Simulation summary

r2SCAN predicts that triclinic strontium ruthenium oxide Sr2Ru7O18 in P-1 has a square root of the a-axis mean-square displacement of Sr at 298 K of 0.097 Å, an rms displacement u_rms of Sr along [010] at T = 298 K of 0.107 Å, a root-mean-square displacement of strontium along the c axis at 298 K of 0.120 Å, a square root of the a-axis mean-square displacement of Ru at 298 K of 0.058 Å, an rms displacement u_rms of Ru along [010] at T = 298 K of 0.056 Å and a root-mean-square displacement of ruthenium along the c axis at 298 K of 0.059 Å.

r2SCAN predicts that orthorhombic NaGe2N3 in Cmc2_1 has a square root of the a-axis mean-square displacement of Na at 298 K of 0.097 Å, an rms displacement u_rms of Na along [010] at T = 298 K of 0.094 Å, a root-mean-square displacement of sodium along the c axis at 298 K of 0.104 Å, a square root of the a-axis mean-square displacement of Ge at 298 K of 0.057 Å, an rms displacement u_rms of Ge along [010] at T = 298 K of 0.056 Å and a root-mean-square displacement of germanium along the c axis at 298 K of 0.055 Å.

r2SCAN gives hexagonal Au2InGa2 intermetallic in P6_3/mmc a root-mean-square displacement of gold along the c axis at 298 K of 0.091 Å, a square root of the mean-square displacement (MSD) of Au along an axis normal to c at 298 K of 0.111 Å, a root-mean-square displacement of indium along the c axis at 298 K of 0.117 Å, a square root of the mean-square displacement (MSD) of In along an axis normal to c at 298 K of 0.106 Å, a root-mean-square displacement of gallium along the c axis at 298 K of 0.101 Å and a square root of the mean-square displacement (MSD) of Ga along an axis normal to c at 298 K of 0.111 Å.

r2SCAN predicts that Cu2HgGeSeS3 in Cm has a square root of the a-axis mean-square displacement of S at 298 K of 0.099 Å, an rms displacement u_rms of S along [010] at T = 298 K of 0.102 Å and a root-mean-square displacement of sulfur along the c axis at 298 K of 0.100 Å.

r2SCAN predicts that KZn4(BO3)3 in P2/c has a square root of the a-axis mean-square displacement of K at 298 K of 0.214 Å, an rms displacement u_rms of K along [010] at T = 298 K of 0.205 Å, a root-mean-square displacement of potassium along the c axis at 298 K of 0.167 Å, a square root of the a-axis mean-square displacement of Zn at 298 K of 0.110 Å, an rms displacement u_rms of Zn along [010] at T = 298 K of 0.090 Å and a root-mean-square displacement of zinc along the c axis at 298 K of 0.114 Å.

r2SCAN+rVV10 gives monoclinic strontium calcium selenide SrCa5Se6 in C2/m a square root of the a-axis mean-square displacement of Sr at 298 K of 0.091 Å, an rms displacement u_rms of Sr along [010] at T = 298 K of 0.091 Å, a root-mean-square displacement of strontium along the c axis at 298 K of 0.091 Å, a square root of the a-axis mean-square displacement of Ca at 298 K of 0.097 Å, an rms displacement u_rms of Ca along [010] at T = 298 K of 0.097 Å and a root-mean-square displacement of calcium along the c axis at 298 K of 0.097 Å.

r2SCAN predicts that orthorhombic calcium azide in Fddd has a square root of the a-axis mean-square displacement of Ca at 298 K of 0.091 Å, an rms displacement u_rms of Ca along [010] at T = 298 K of 0.090 Å, a root-mean-square displacement of calcium along the c axis at 298 K of 0.107 Å, a square root of the a-axis mean-square displacement of N at 298 K of 0.107 Å, an rms displacement u_rms of N along [010] at T = 298 K of 0.116 Å and a root-mean-square displacement of nitrogen along the c axis at 298 K of 0.133 Å.

r2SCAN predicts that monoclinic barium lanthanum oxide Ba5LaO6 in C2/m has a square root of the a-axis mean-square displacement of Ba at 298 K of 0.092 Å, an rms displacement u_rms of Ba along [010] at T = 298 K of 0.091 Å, a root-mean-square displacement of barium along the c axis at 298 K of 0.092 Å, a square root of the a-axis mean-square displacement of La at 298 K of 0.078 Å, an rms displacement u_rms of La along [010] at T = 298 K of 0.079 Å and a root-mean-square displacement of lanthanum along the c axis at 298 K of 0.078 Å.

r2SCAN gives NiCu2Zn in P4/mmm a root-mean-square displacement of nickel along the c axis at 298 K of 0.074 Å, a square root of the mean-square displacement (MSD) of Ni along an axis normal to c at 298 K of 0.075 Å, a root-mean-square displacement of copper along the c axis at 298 K of 0.076 Å, a square root of the mean-square displacement (MSD) of Cu along an axis normal to c at 298 K of 0.076 Å, a root-mean-square displacement of zinc along the c axis at 298 K of 0.074 Å and a square root of the mean-square displacement (MSD) of Zn along an axis normal to c at 298 K of 0.076 Å.

r2SCAN+rVV10 gives K2LaBiTe4 in P2/m a square root of the a-axis mean-square displacement of K at 298 K of 0.152 Å, an rms displacement u_rms of K along [010] at T = 298 K of 0.148 Å, a root-mean-square displacement of potassium along the c axis at 298 K of 0.139 Å, a square root of the a-axis mean-square displacement of La at 298 K of 0.113 Å, an rms displacement u_rms of La along [010] at T = 298 K of 0.100 Å and a root-mean-square displacement of lanthanum along the c axis at 298 K of 0.122 Å.

r2SCAN gives CaFe2O4-type strontium yttrium oxide a square root of the a-axis mean-square displacement of O at 298 K of 0.087 Å, an rms displacement u_rms of O along [010] at T = 298 K of 0.076 Å and a root-mean-square displacement of oxygen along the c axis at 298 K of 0.082 Å.

r2SCAN+U gives trigonal CrTbTeO6 in P-31c a root-mean-square displacement of oxygen along the c axis at 298 K of 0.079 Å and a square root of the mean-square displacement (MSD) of O along an axis normal to c at 298 K of 0.074 Å.

r2SCAN predicts that monoclinic MgCa2SbO6 in P2_1/c has a square root of the a-axis mean-square displacement of Ca at 298 K of 0.089 Å, an rms displacement u_rms of Ca along [010] at T = 298 K of 0.085 Å, a root-mean-square displacement of calcium along the c axis at 298 K of 0.094 Å, a square root of the a-axis mean-square displacement of Mg at 298 K of 0.080 Å, an rms displacement u_rms of Mg along [010] at T = 298 K of 0.078 Å and a root-mean-square displacement of magnesium along the c axis at 298 K of 0.075 Å.

r2SCAN predicts that tetragonal Mg2Rh intermetallic in I4/mmm has a root-mean-square displacement of magnesium along the c axis at 298 K of 0.101 Å, a square root of the mean-square displacement (MSD) of Mg along an axis normal to c at 298 K of 0.091 Å, a root-mean-square displacement of rhodium along the c axis at 298 K of 0.113 Å and a square root of the mean-square displacement (MSD) of Rh along an axis normal to c at 298 K of 0.074 Å.

r2SCAN gives trigonal IrSrTeO6 in P-31c a root-mean-square displacement of strontium along the c axis at 298 K of 0.076 Å, a square root of the mean-square displacement (MSD) of Sr along an axis normal to c at 298 K of 0.092 Å, a root-mean-square displacement of iridium along the c axis at 298 K of 0.077 Å, a square root of the mean-square displacement (MSD) of Ir along an axis normal to c at 298 K of 0.059 Å, a root-mean-square displacement of tellurium along the c axis at 298 K of 0.077 Å and a square root of the mean-square displacement (MSD) of Te along an axis normal to c at 298 K of 0.061 Å.

r2SCAN predicts that monoclinic gadolinium oxyorthosilicate in C2/c has a square root of the a-axis mean-square displacement of O at 298 K of 0.094 Å, an rms displacement u_rms of O along [010] at T = 298 K of 0.094 Å and a root-mean-square displacement of oxygen along the c axis at 298 K of 0.095 Å.